1. CeAuSn [P6_3mc]: r2SCAN shear elastic modulus 42 GPa, elastic modulus 107 GPa
2. β-K2Te2 [P63/mmc]: r²SCAN+rVV10 shear elastic modulus 7 GPa, elastic modulus 19 GPa